DFT results

HSE06 gives BaLi₄P₂ (space group R3̄m) a computed electronic band gap of 1.37 eV.
optB86b-vdW gives Fr₂H₆Pd (space group Fm3̄m) a computed electronic band gap of 3.25 eV.